Computed values

## GaCrV2O6 (R3), start: HSE06
spin-polarised G0W0@HSE06 results
separation between the conduction band edge and the lowest unoccupied d level in G₀W₀ starting from HSE06: 0.00 eV

## KNiF2 (P4/mmm), start: HSE06
spin-polarised G0W0@HSE06 results
separation between the conduction band edge and the lowest unoccupied d level in G₀W₀ starting from HSE06: 0.00 eV

## alpha-Cr2O3
spin-polarised G0W0@HSE06 results
separation between the conduction band edge and the lowest unoccupied d level in G₀W₀ starting from HSE06: 0.00 eV

## Mn2Ge3O8 (C2/m), start: HSE06
spin-polarised G0W0@HSE06 results
separation between the conduction band edge and the lowest unoccupied d level in G₀W₀ starting from HSE06: 2.79 eV